DFT results

PET-MAD-S 1.6 (machine-learned potential) predicts that Sn2GeSi in C2/m, no. 12 (+1.5% biaxial strain parallel to (100)) has an energy relative to the unstrained structure of 4.767 meV per atom and a mean in-plane stress (negative in compression) of 1.765 GPa.
PET-OMat-S (machine-learned potential) gives CuMnSb in I-4m2, no. 119 (+2% uniaxial deformation along [001], cell otherwise fixed) an energy relative to the unstrained structure of 2.162 meV per atom and a tension-positive uniaxial stress of 1.774 GPa.
PET-OMAD-S (machine-learned potential) predicts that α-quartz silicon dioxide in P3221, no. 154 (+2% biaxial strain parallel to (0001)) has an energy relative to the unstrained structure of 2.627 meV per atom and a mean in-plane stress (negative in compression) of 1.561 GPa.
GGA-PBE gives K4ZnBiAs in R3m, no. 160 (+0.5% biaxial strain parallel to (10-10)) an energy relative to the unstrained structure of 0.188 meV per atom and a mean in-plane stress (negative in compression) of 0.144 GPa.